Calculated properties

Compound  System  Method  Remark  Bonded Hf–O distance [Å]  Shortest Hf-N bond distance [Å]  max. Hf-N bond distance [Å]  Shortest Hf–O bond length to the surface [Å]  Distance from Hf to the farthest surface O atom bonded to it [Å]  Height along the surface normal, measured from the adsorbate-free slab's topmost heavy atom [Å]
low-cristobalite SiO2 (101) facet terminated by single silanols at 4.9/nm²  Hf atom (in C6H17HfN2O; bonded to O and 2 N, and to 2 O of the surface) of the adsorbed product of the step O-Hf(NEtMe)3* + H2O → O-Hf(NEtMe)2(OH)* + HNEtMe (earlier: Hf(NEtMe)4 binds at O-H and loses NEtMe as HNEtMe), adsorbed at an areal density of 0.61/nm²  r2SCAN+rVV10  the product may have lower forms  2.01  2.01  2.03  1.98  2.56  1.4